Task: estimate the r²SCAN+rVV10 result for Ir_3/1T-SnS₂ (monolayer) (best structure found, including reacted configurations) (remark: it reacts with the surface, and a lower structure may well be missing; the program warned about an electronic state).
Answer: shortest Ir-Ir distance within the cluster 2.80 Å, shortest distance to a surface S atom 2.20 Å, net Bader charge on the cluster 0.15 e, net Hirshfeld spin moment on the cluster 0.5 μB and adhesion energy against the free cluster frozen in this shape (positive if bound) 14.15 eV

Task: estimate the r²SCAN+rVV10 result for a cluster of 3 Ir atoms on the bare MgO(100) surface (most stable flat-lying geometry).
Answer: shortest Ir-Ir distance within the cluster 2.34 Å, shortest distance to a surface O atom 2.01 Å, net Bader charge on the cluster -0.83 e, net Hirshfeld spin moment on the cluster 2.8 μB and adhesion energy against the free cluster frozen in this shape (positive if bound) 4.16 eV

Task: estimate the r²SCAN+rVV10 result for 6-atom Ir cluster on the Cu(111) surface (most stable flat-lying geometry).
Answer: shortest Ir-Ir distance within the cluster 2.40 Å, shortest distance to a surface Cu atom 2.50 Å, net Bader charge on the cluster -1.12 e, net Hirshfeld spin moment on the cluster 0.0 μB and adhesion energy against the free cluster frozen in this shape (positive if bound) 13.68 eV

Q: What does r²SCAN+rVV10 give for a 4-atom Ir cluster on bare WC(0001), ending in W (lowest heaped or upright form)?
A: The shortest Ir-Ir distance within the cluster is 2.42 Å, the shortest distance to a surface W atom is 2.37 Å, the net Bader charge on the cluster is -2.34 e, the net Hirshfeld spin moment on the cluster is 0.5 μB and the adhesion energy against the free cluster frozen in this shape (positive if bound) is 16.62 eV.

Q: What does r²SCAN+rVV10 give for the Ir_4 cluster supported on bare rutile TiO₂(110) (most stable structure that is 3D or stands on the surface) (remark: depends on the slab's thickness)?
A: The shortest Ir-Ir distance within the cluster is 2.38 Å, the shortest distance to a surface O atom is 2.04 Å, the net Bader charge on the cluster is 0.63 e, the net Hirshfeld spin moment on the cluster is 0.0 μB and the adhesion energy against the free cluster frozen in this shape (positive if bound) is 7.20 eV.

Q: What does r²SCAN+rVV10 give for a cluster of 6 Ir atoms on the bare NiAl(110) surface (most stable flat-lying geometry) (remark: the program warned about an electronic state)?
A: The shortest Ir-Ir distance within the cluster is 2.51 Å, the shortest distance to a surface Al atom is 2.37 Å, the net Bader charge on the cluster is -5.10 e, the net Hirshfeld spin moment on the cluster is 2.3 μB and the adhesion energy against the free cluster frozen in this shape (positive if bound) is 17.73 eV.

Q: What does r²SCAN+rVV10 give for a cluster of 2 Ir atoms on the bare monoclinic HfO₂(1̄11) surface (most stable flat-lying geometry)?
A: The shortest Ir-Ir distance within the cluster is 2.34 Å, the shortest distance to a surface O atom is 2.05 Å, the net Bader charge on the cluster is -0.10 e, the net Hirshfeld spin moment on the cluster is 1.8 μB and the adhesion energy against the free cluster frozen in this shape (positive if bound) is 4.58 eV.

Q: What does r²SCAN+rVV10 give for Ir_3/1T-PtSe₂ (monolayer) (most stable structure that is 3D or stands on the surface)?
A: The shortest Ir-Ir distance within the cluster is 2.36 Å, the shortest distance to a surface Se atom is 2.39 Å, the net Bader charge on the cluster is 0.03 e, the net Hirshfeld spin moment on the cluster is 2.3 μB and the adhesion energy against the free cluster frozen in this shape (positive if bound) is 5.18 eV.

Q: What does r²SCAN+rVV10 give for Ir_3 cluster on an h-BN monolayer (most stable flat-lying geometry)?
A: The shortest Ir-Ir distance within the cluster is 2.37 Å, the shortest distance to a surface B atom is 2.21 Å, the net Bader charge on the cluster is 0.04 e, the net Hirshfeld spin moment on the cluster is 3.0 μB and the adhesion energy against the free cluster frozen in this shape (positive if bound) is 1.25 eV.

Q: What does r²SCAN+rVV10 give for 2-atom Ir cluster on the Ta(110) surface (most stable flat-lying geometry)?
A: The shortest Ir-Ir distance within the cluster is 3.16 Å, the shortest distance to a surface Ta atom is 2.45 Å, the net Bader charge on the cluster is -2.27 e, the net Hirshfeld spin moment on the cluster is 0.0 μB and the adhesion energy against the free cluster frozen in this shape (positive if bound) is 14.98 eV.

Task: estimate the r²SCAN+rVV10 result for a 5-atom Ir cluster on hydroxylated α-Al₂O₃(0001), with 15.3 bridging OH per nm² (most stable flat-lying geometry) (remark: the flat form isn't level).
Answer: shortest Ir-Ir distance within the cluster 2.21 Å, shortest distance to a surface O atom 2.11 Å, net Bader charge on the cluster -0.10 e, net Hirshfeld spin moment on the cluster 2.9 μB and adhesion energy against the free cluster frozen in this shape (positive if bound) 3.18 eV

Q: What does r²SCAN+rVV10 give for a cluster of 4 Ir atoms on the bare AlN(101̄0) surface (most stable flat-lying geometry) (remark: the flat form isn't level)?
A: The shortest Ir-Ir distance within the cluster is 2.38 Å, the shortest distance to a surface N atom is 1.99 Å, the net Bader charge on the cluster is -1.10 e, the net Hirshfeld spin moment on the cluster is 3.7 μB and the adhesion energy against the free cluster frozen in this shape (positive if bound) is 9.96 eV.

Q: What does r²SCAN+rVV10 give for Ir ad-cluster of 3 atoms on Ir(111) (most stable flat-lying geometry)?
A: The shortest Ir-Ir distance within the cluster is 2.46 Å, the shortest distance to a surface Ir atom is 2.44 Å, the net Bader charge on the cluster is -0.21 e, the net Hirshfeld spin moment on the cluster is 0.0 μB and the adhesion energy against the free cluster frozen in this shape (positive if bound) is 11.32 eV.

Task: estimate the r²SCAN+rVV10 result for a 4-atom Ir cluster on α-cristobalite SiO2(101) with 4.9 Cl per nm² (lowest heaped or upright form) (remark: the heaped form may be barely stable, or a saddle).
Answer: shortest Ir-Ir distance within the cluster 2.28 Å, shortest distance to a surface Cl atom 2.36 Å, net Bader charge on the cluster -0.06 e, net Hirshfeld spin moment on the cluster 2.0 μB and adhesion energy against the free cluster frozen in this shape (positive if bound) 1.38 eV

Q: What does PBEsol give for supported Ir_4 cluster on bare β-phase Mo₂N(001) (most stable flat-lying geometry)?
A: The shortest Ir-Ir distance within the cluster is 2.65 Å, the shortest distance to a surface N atom is 1.91 Å, the net Bader charge on the cluster is -2.37 e, the net Hirshfeld spin moment on the cluster is 0.0 μB and the adhesion energy against the free cluster frozen in this shape (positive if bound) is 19.79 eV.

Task: estimate the PBEsol result for a cluster of 5 Ir atoms on the bare RuAl(110) surface (most stable flat-lying geometry).
Answer: shortest Ir-Ir distance within the cluster 2.43 Å, shortest distance to a surface Al atom 2.39 Å, net Bader charge on the cluster -2.54 e, net Hirshfeld spin moment on the cluster 0.0 μB and adhesion energy against the free cluster frozen in this shape (positive if bound) 17.12 eV

Task: estimate the r²SCAN+rVV10 result for a 3-atom Ir cluster on TiN(111), with a full layer of O in the places of the next N (lowest heaped or upright form) (remark: an idealized termination).
Answer: shortest Ir-Ir distance within the cluster 2.34 Å, shortest distance to a surface O atom 2.02 Å, net Bader charge on the cluster 0.51 e, net Hirshfeld spin moment on the cluster 2.9 μB and adhesion energy against the free cluster frozen in this shape (positive if bound) 3.36 eV

Q: What does r²SCAN+rVV10 give for a cluster of 5 Ir atoms on the bare IrO₂(110) surface (most stable flat-lying geometry) (remark: the thin slab distorts)?
A: The shortest Ir-Ir distance within the cluster is 2.34 Å, the shortest distance to a surface O atom is 1.95 Å, the net Bader charge on the cluster is 1.69 e, the net Hirshfeld spin moment on the cluster is 3.5 μB and the adhesion energy against the free cluster frozen in this shape (positive if bound) is 13.24 eV.

Q: What does r²SCAN+rVV10 give for a cluster of 2 Ir atoms on the bare TiC(100) surface (most stable flat-lying geometry)?
A: The shortest Ir-Ir distance within the cluster is 2.69 Å, the shortest distance to a surface C atom is 1.91 Å, the net Bader charge on the cluster is -0.49 e, the net Hirshfeld spin moment on the cluster is 0.0 μB and the adhesion energy against the free cluster frozen in this shape (positive if bound) is 8.36 eV.

Task: estimate the PBEsol result for a 4-atom Ir cluster on Ti(0001) (lowest flat-lying form) (remark: includes a change of the slab's own moment; the program warned about an electronic state; the slab's magnetism may be an artefact).
Answer: shortest Ir-Ir distance within the cluster 2.64 Å, shortest distance to a surface Ti atom 2.31 Å, net Hirshfeld spin moment on the cluster 0.0 μB and adhesion energy against the free cluster frozen in this shape (positive if bound) 26.82 eV

Q: What does RPBE give for a 3-atom Ir cluster on Co(0001) (lowest heaped or upright form) (remark: the heaped form may be barely stable, or a saddle)?
A: The shortest Ir-Ir distance within the cluster is 2.37 Å, the shortest distance to a surface Co atom is 2.33 Å, the net Bader charge on the cluster is -0.78 e, the net Hirshfeld spin moment on the cluster is 0.7 μB and the adhesion energy against the free cluster frozen in this shape (positive if bound) is 7.22 eV.

Q: What does r²SCAN+rVV10 give for a 5-atom Ir cluster on Mo(110) (lowest heaped or upright form)?
A: The shortest Ir-Ir distance within the cluster is 2.53 Å, the shortest distance to a surface Mo atom is 2.42 Å, the net Bader charge on the cluster is -2.69 e, the net Hirshfeld spin moment on the cluster is 0.0 μB and the adhesion energy against the free cluster frozen in this shape (positive if bound) is 19.25 eV.

Q: What does r²SCAN+rVV10 give for an adsorbed iridium cluster of 3 atoms on single-layer MoSe₂ (most stable flat-lying geometry) (remark: the flat form isn't level)?
A: The shortest Ir-Ir distance within the cluster is 2.39 Å, the shortest distance to a surface Se atom is 2.32 Å, the net Bader charge on the cluster is -0.12 e, the net Hirshfeld spin moment on the cluster is 0.9 μB and the adhesion energy against the free cluster frozen in this shape (positive if bound) is 3.67 eV.

Q: What does r²SCAN+rVV10 give for an adsorbed iridium cluster of 3 atoms on single-layer MoTe₂ (most stable flat-lying geometry) (remark: the flat form isn't level)?
A: The shortest Ir-Ir distance within the cluster is 2.41 Å, the shortest distance to a surface Te atom is 2.49 Å, the net Bader charge on the cluster is -0.98 e, the net Hirshfeld spin moment on the cluster is 1.2 μB and the adhesion energy against the free cluster frozen in this shape (positive if bound) is 5.38 eV.

Task: estimate the r²SCAN+rVV10 result for a cluster of 6 Ir atoms on the bare GaN(101̄0) surface (most stable structure that is 3D or stands on the surface).
Answer: shortest Ir-Ir distance within the cluster 2.34 Å, shortest distance to a surface N atom 2.04 Å, net Bader charge on the cluster -0.06 e, net Hirshfeld spin moment on the cluster 2.0 μB and adhesion energy against the free cluster frozen in this shape (positive if bound) 10.72 eV

Q: What does r²SCAN+rVV10 give for a cluster of 2 Ir atoms on the bare InP(110) surface (best structure found, including reacted configurations) (remark: an atom lies within the surface; it reacts with the surface, and a lower structure may well be missing)?
A: The shortest Ir-Ir distance within the cluster is 2.78 Å, the shortest distance to a surface P atom is 2.23 Å, the net Bader charge on the cluster is -1.00 e, the net Hirshfeld spin moment on the cluster is 0.0 μB and the adhesion energy against the free cluster frozen in this shape (positive if bound) is 10.96 eV.

Task: estimate the r²SCAN+rVV10 result for a cluster of 4 Ir atoms on the bare TaC(100) surface (most stable structure that is 3D or stands on the surface).
Answer: shortest Ir-Ir distance within the cluster 2.47 Å, shortest distance to a surface C atom 1.91 Å, net Bader charge on the cluster -1.61 e, net Hirshfeld spin moment on the cluster 0.0 μB and adhesion energy against the free cluster frozen in this shape (positive if bound) 14.13 eV

Task: estimate the r²SCAN+rVV10 result for an adsorbed Ir3 cluster on fully passivated Si(100)-(2×1) with one Si–OH and one Si–H bond per dimer and every OH on the same side of the dimer row (best structure found, including reacted configurations) (remark: an atom lies within the surface; it reacts with the surface, and a lower structure may well be missing).
Answer: shortest Ir-Ir distance within the cluster 2.82 Å, shortest distance to a surface H atom 1.61 Å, net Hirshfeld spin moment on the cluster 0.3 μB and adhesion energy against the free cluster frozen in this shape (positive if bound) 16.00 eV

Task: estimate the r²SCAN+rVV10 result for 6-atom Ir cluster on the W(110) surface (most stable flat-lying geometry).
Answer: shortest Ir-Ir distance within the cluster 2.76 Å, shortest distance to a surface W atom 2.44 Å, net Bader charge on the cluster -4.74 e, net Hirshfeld spin moment on the cluster 0.0 μB and adhesion energy against the free cluster frozen in this shape (positive if bound) 36.30 eV